When a neutral Sr vacancy in SrMg2Y (space group P4/mmm) (32-atom cell, from the pure elements) is calculated with r²SCAN+SOC (remark: doubtful: it includes the strain energy of another functional's geometry), the energy of formation is 1.83 eV.
When a neutral vacant Mg site in Cl6 Mg1 Mn2 (space group C2/m, No. 12) (36-atom cell, from the pure elements) is calculated with r²SCAN+rVV10 (remark: not the ground state), the energy of formation is 5.94 eV.
When a neutral vacant Cd site (site 3 of 3) in Cd3 Hg1 S5 Zn1 (space group P1, No. 1) (30-atom cell, from the pure elements) is calculated with mBEEF (remark: doubtful: it includes the strain energy of another functional's geometry), the energy of formation is 4.28 eV.
We ran rSCAN on a neutral Zr-on-Mg antisite (next to 10 Mg and 2 Zr) in CaMg14Zr (space group P-6m2) (32-atom cell, from the pure elements) (remark: doubtful: it includes the strain energy of another functional's geometry) and found that its energy of formation is 0.45 eV.